DFT results

1. AgAu7Ga2Sb2 (space group I4/mmm), neutral Au vacancy (V_Au) (10-fold site), vs. pure elements, 24 atoms/cell: HSE06 hybrid DFT (remark: doubtful: it includes the strain energy of another functional's geometry) E_f 0.62 eV
2. Ca2TiPt3Si4 (space group P-4m2), neutral Si interstitial, 30-atom cell, from the pure elements: DFT (PBEsol) E_f 1.62 eV
3. Ag4Sr (space group I4/mmm), neutral Ag vacancy (V_Ag) (8-fold site), 25-atom supercell, Ag-rich conditions: HSE06 hybrid DFT (remark: doubtful: it includes the strain energy of another functional's geometry) E_f -0.05 eV
4. InGa5AlAs7 (space group R3m), neutral Ga vacancy (site 1 of 5), 42-atom cell, from the pure elements: DFT (PBEsol) (remark: doubtful) E_f 3.28 eV
5. CaLi2Te4Th (space group P2/m), neutral Li vacancy (V_Li) (site 2 of 2), vs. pure elements, 32 atoms/cell: r2SCAN+SOC (remark: doubtful: it includes the strain energy of another functional's geometry) E_f 2.74 eV
6. Hg2NbF6 (space group P-31m), neutral F vacancy, 27-atom cell, from the pure elements: r2SCAN meta-GGA E_f 2.80 eV
7. Li3Tl (space group Fm-3m), neutral interstitial O (O_i), 32-atom supercell, Li-rich conditions: r2SCAN meta-GGA E_f -3.63 eV
8. CMo5N7Nb3 (space group Pm), neutral Nb vacancy (V_Nb) (site 1 of 3), vs. pure elements, 32 atoms/cell: DFT (PBEsol) E_f 2.37 eV
9. CaMo2O4 (space group Cmcm), neutral Ca vacancy (V_Ca), vs. pure elements, 42 atoms/cell: DFT (PBEsol) E_f 2.37 eV
10. InGa6As3Sb4 (space group Imm2), neutral Sb vacancy (site 4 of 4), 28-atom cell, from the pure elements: rev-vdW-DF2 (remark: doubtful: it includes the strain energy of another functional's geometry) E_f 2.07 eV
11. CuSiSr2 (space group R3m), neutral Sr vacancy (V_Sr) (site 2 of 2), vs. pure elements, 28 atoms/cell: OFR2 (remark: doubtful: it includes the strain energy of another functional's geometry) E_f 2.24 eV
12. HfTi3C2N2 (space group Pmmm), neutral Ti vacancy (next to 2 C and 4 N), 32-atom cell, from the pure elements: PET-OMAD-S (machine-learned potential) E_f 5.36 eV
13. CoPdV6 (space group Pm-3), neutral Pd vacancy (Vac_Pd), vs. pure elements, 32 atoms/cell: DFT-LDA (remark: doubtful: it includes the strain energy of another functional's geometry) E_f 4.02 eV
14. F5Li2Mn (space group C2/c), neutral Li interstitial (Li_i), vs. pure elements, 32 atoms/cell: AM05 (remark: doubtful: it includes the strain energy of another functional's geometry) E_f -2.45 eV
15. CaO6Pb2Pt (space group Cmmm), neutral Ca-on-Pb antisite (Ca_Pb), vs. pure elements, 30 atoms/cell: r2SCAN+SOC (remark: doubtful: it includes the strain energy of another functional's geometry) E_f -3.99 eV
16. L21 Au2InZr, neutral interstitial H (H_i), vs. pure elements, 32 atoms/cell: MACE-MPA-0 (machine-learned potential) E_f 0.74 eV
17. Mg3Pd (space group P63cm), neutral Pd vacancy (V_Pd), 24-atom supercell, Mg-rich conditions: MACE-MPA-0 (machine-learned potential) E_f 0.57 eV
18. Sn3Ge2Si7 (space group Cm), neutral Sn vacancy (next to 1 Ge, 1 Si and 2 Sn), 36-atom cell, from the pure elements: HSE06 hybrid DFT (remark: doubtful: it includes the strain energy of another functional's geometry) E_f 1.30 eV
19. lithium nitridovanadate (Li7VN4) (space group P42/nmc), neutral vanadium-on-Li antisite (next to 4 Li, 4 N and 2 V), vs. pure elements, 48 atoms/cell: mBEEF (remark: doubtful: it includes the strain energy of another functional's geometry) E_f 2.06 eV
20. AsLa2Pd (space group Cmcm), neutral As vacancy (V_As), vs. pure elements, 32 atoms/cell: r2SCAN meta-GGA E_f 4.11 eV
21. ordered CaIrGe0.5Si0.5 (space group P4mm), neutral Ir-on-Ge antisite (Ir_Ge), vs. pure elements, 24 atoms/cell: HSE06 hybrid DFT (remark: doubtful: it includes the strain energy of another functional's geometry) E_f 1.84 eV
22. Mg4Pd3In (space group P4/mmm), neutral Mg-on-In antisite, 32-atom cell, from the pure elements: rMS-RPBEl (remark: doubtful: it includes the strain energy of another functional's geometry) E_f 0.23 eV
23. TiW2 (space group Fd-3m), neutral W vacancy, 24-atom cell, Ti-rich: DFT-LDA (remark: doubtful: it includes the strain energy of another functional's geometry) E_f 3.85 eV
24. Fe3Ni8Pt (space group P2/m), neutral Pt-on-Ni antisite (Pt_Ni) (site 5 of 5), vs. pure elements, 24 atoms/cell: r2SCAN meta-GGA (remark: doubtful: it includes the strain energy of another functional's geometry) E_f 0.16 eV
25. ordered TiPtCuIn0.5Al0.5 (space group P-4m2), neutral Ti-on-Al antisite (Ti_Al), vs. pure elements, 32 atoms/cell: r2SCAN+SOC (remark: doubtful: it includes the strain energy of another functional's geometry) E_f 0.96 eV
26. CaCuAs (space group P31m), neutral As vacancy (next to 6 Ca and 3 Cu), 27-atom cell, from the pure elements: r2SCAN meta-GGA E_f 3.81 eV
27. Y6Ge3Se2Te (space group C2/m), neutral Ge vacancy (site 1 of 2), 36-atom cell, from the pure elements: PET-OMAD-S (machine-learned potential) E_f 2.30 eV
28. C6CrNb4Zr (space group P2/m), neutral C vacancy (V_C) (site 1 of 4), vs. pure elements, 24 atoms/cell: HSE06 hybrid DFT (remark: not the ground state; doubtful: it includes the strain energy of another functional's geometry) E_f 0.54 eV
29. bismuth selenide (Bi2Se3) (space group P21/m), neutral Bi vacancy (V_Bi) (site 1 of 2), 40-atom supercell, Se-rich conditions: r2SCAN+D4 (remark: doubtful) E_f 1.66 eV
30. N6WZr3 (space group Cmc21), neutral W interstitial (W_i), vs. pure elements, 40 atoms/cell: r2SCAN meta-GGA E_f 4.44 eV
31. Al12Ga3Zn (space group P4/mmm), neutral Al vacancy (V_Al) (site 2 of 5), vs. pure elements, 32 atoms/cell: HSE06 hybrid DFT (remark: doubtful: it includes the strain energy of another functional's geometry) E_f 0.04 eV
32. In7Rh4Y3 (space group P-1), neutral In interstitial (In_i), vs. pure elements, 28 atoms/cell: r2SCAN meta-GGA E_f 1.08 eV